Crystal, Space group, Theory, Energy of formation [eV/atom]
D03 Fe3Ga, "Fm-3m, cubic", r2SCAN+D3, -0.08